| crystal | symmetry | system | method | result |
|---|---|---|---|---|
| monoclinic Ge2Bi2Te5 | No. 8 | - | MACE-MPA-0 (machine-learned potential) | cell volume per atom 34 Å³/atom |
| hcp Mg | P63/mmc | -2.4% biaxial strain in the (11-20) plane, other dimensions held | PBEsol | mean NN distance 3.097 angstrom; distance from magnesium to the closest atom in its first coordination shell 3.097 angstrom; maximum first-shell bond length around magnesium 3.175 angstrom |